Calculated properties

Q: What does HSE06 give for RbKNiH6 (space group P3m1)?
A: The theoretical smallest direct gap is 4.36 eV and the theoretical Eg^SOC is 4.28 eV.

Q: What does r2SCAN give for Sr2NiPd3Ge4 (space group P-4m2)?
A: The worst-axis resistivity scaling figure of merit ρ0 × λ is 39.9 ×10⁻¹⁶ Ω m².

Task: estimate the r2SCAN+rVV10 result for KB5O7(OH)2·H2O (space group P21/c).
Answer: E_form -2.17 eV per atom

Q: What does r2SCAN+U give for Cs2Li2CoO4 (space group P-1)?
A: The theoretical smallest direct gap is 1.95 eV.

Q: What does r2SCAN give for RbNa2B6O10Br (space group Pnma)?
A: The E(VB) − E(VB−1) is 0.00 eV.

Q: What does HSE06 give for Li2Ba2BiP (space group P-6m2)?
A: The theoretical smallest direct gap is 1.19 eV, the theoretical Eg^SOC is 0.65 eV and the theoretical smallest direct gap including spin–orbit coupling (SOC) is 0.67 eV.

Task: estimate the r2SCAN result for W3Al8 (space group C2/m).
Answer: atomic volume 14.9 Å³/atom

Q: What does r2SCAN give for Pd5CuAu4 (space group P4/mmm)?
A: The worst-axis resistivity scaling figure of merit ρ0 × λ is 14.7 ×10⁻¹⁶ Ω m².

Q: What does r2SCAN+rVV10 give for Rb4At3Br (space group Cmmm)?
A: The electron effective mass mn* (density of states) is 0.30 m0, the 300 K effective density of conduction-band states NC is 4.2e+18 cm⁻³, the energy separation to the next conduction band is 1.12 eV, the mh is 3.0 m0, the hole density-of-states effective mass is 3.5 m0 and the valence band effective density of states Nv at 300 K is 1.6e+20 cm⁻³.

Q: What does r2SCAN give for La5Si2Sb (space group I4/mcm)?
A: The magnetic moment per atom is 0.26 μ_B/atom.

Q: What does r2SCAN give for Sr3Pd8Au (space group R-3m)?
A: The intensity reflection coefficient at 450 nm is 51 %, the intensity reflection coefficient at 550 nm is 54 %, the intensity reflection coefficient at 633 nm is 57 % and the intensity reflection coefficient at 650 nm is 57 %.

Task: estimate the r2SCAN+rVV10 result for C11H16Cl4 (space group P21).
Answer: electron effective mass m* 5.00 m0